Computed values

MACE-MPA-0 (machine-learned potential) gives the (101) facet of CuUSb2 in P4/nmm (film 11.7 angstroms in thickness) a surface energy γ of 0.78 J/m².

DFT-PBEsol gives the (0001) facet of V3C2 in R-3c (film 4.6 angstroms in thickness) a surface energy γ of 3.59 J/m².

DFT-PBEsol gives CuYSTe in P21/c an orientationally averaged effective hole mass (harmonic average) of 0.421 m_e, a modulus of rigidity (Hill average) of 34.95 GPa, a Young's modulus E in the Hill approximation of 90.52 GPa, a Poisson's ratio (Voigt–Reuss–Hill average) of 0.295 and a polycrystalline longitudinal sound velocity of 4.387 km s⁻¹.

DFT-r2SCAN gives Ca substituting for Ba in cubic BaZrO3 in Pm-3m (1 in 7) a ΔE_sub of 0.88 eV.

DFT (LDA) predicts that the (100) surface of Cu5Zn2Al in I4/mmm (7.4 Å film) (remark: doubtful: it includes the strain energy of another functional's geometry) has a surface energy γ of 2.17 J/m².

DFT-PBEsol predicts that the Re_{Li} defect in alpha-Li2O (1-in-32 replacement) (remark: doubtful: a label or description may not fit the structure that was computed) has an average distance from the impurity site to the 4 nearest atoms of 2.229 Å.

DFT (LDA) gives the Au_{Ru} defect in Ru2MoTi3 in P4/mmm (1-in-8 replacement) (remark: doubtful: it includes the strain energy of another functional's geometry) a ΔE_sub of 0.67 eV.

DFT-HSE06 gives Ru2CoCu in P-6m2 (remark: doubtful: it includes the strain energy of another functional's geometry) an E_f of 0.30 eV per atom.

DFT-HSE06 gives Ca2RhPd3Ge4 in P-4m2 a mean density of states in a window of roughly ±0.4 eV centred on EF of 0.351 states/eV per atom.

MS-PBEl predicts that CdNb2O6 in C2/m has a cell volume per atom of 13.8 A^3/atom.

DFT-PBEsol predicts that Rb substituting for K in K2RuF2Cl4 in C2/m (1 in 8) has a total spin moment ms of the cell of 8 μ_B and a largest single-site spin moment (m_max) of 1.198 μ_B.

DFT-PBEsol gives the Ni_{Al} defect (4-fold site) in θ-Al2O3 in C2/m (1-in-16 replacement) a total spin moment ms of the cell of 3 μ_B and a largest single-site spin moment (m_max) of 1.787 μ_B.

DFT (LDA) predicts that the (001) facet of Sn6Cu3Co in P21/c (film 9.1 angstroms in thickness) has a calculated Eg of 0.00 eV.

DFT-HSE06 predicts that the Ru_{Zr} defect in AlB2-type ZrB2 (1-in-8 replacement) has a mean density of states in a window of roughly ±0.4 eV centred on EF of 0.201 states/eV per atom.

MACE-MPA-0 (machine-learned potential) predicts that the Zn_{Si} defect in chalcopyrite MgSiAs2 (1-in-10 replacement) has a ΔE_sub of 0.63 eV.

DFT-r2SCAN gives CoScC2 in P4/nmm an E_f of -0.42 eV per atom.

DFT-PBEsol predicts that Bi2Sc4O in I4/mmm has a stiffness matrix element C33 of 121.6 GPa, a stiffness matrix element C44 of 14.65 GPa, a Poisson's ratio (Voigt–Reuss–Hill average) of 0.348, a polycrystalline longitudinal sound velocity of 4.215 km s⁻¹, a polycrystalline transverse sound velocity of 2.036 km s⁻¹ and a Debye temperature (elastic) of 250.3 K.

r²SCAN+SOC predicts that In2PdLa2 in C2/m has a mean density of states in a window of roughly ±0.2 eV centred on EF of 0.706 states/eV per atom.

DFT-HSE06 predicts that ReI3 in P21/m has a calculated widest gap in the density of states around EF of 1.334 eV and a calculated gap between the highest occupied and lowest unoccupied levels of 1.334 eV.

vdW-DF-cx gives Si substituting for Ga (next to 3 As and 1 P) in Ga3Al3P2As4 in Pmm2 (1 in 6) (remark: doubtful: it includes the strain energy of another functional's geometry) a ΔE_sub of 1.50 eV.

DFT-r2SCAN predicts that CdZnSiF8 in Cm has a conduction-band effective mass of 0.49 m_e.

DFT-PBEsol predicts that the Sn_{As} defect (next to 4 Al) in Al3GaPAs3 in Amm2 (1-in-18 replacement) (remark: doubtful: it relaxed to a cell whose proportions differ from the given one's by over 8%) has a calculated widest gap in the density of states around EF of 0.645 eV and a calculated gap between the highest occupied and lowest unoccupied levels of 0.000 eV.

DFT-r2SCAN gives the Ti_{As}^{0} defect (9-fold site) in Ti4Zr3As4 in Immm (33-atom cell, chemical potentials of the pure elements) a formation energy E_f of 3.63 eV.

DFT-PBEsol gives Li substituting for Au (site 2 of 2) in MgAu6Ag in P-6m2 (1 in 18) a ΔE_sub of -0.89 eV.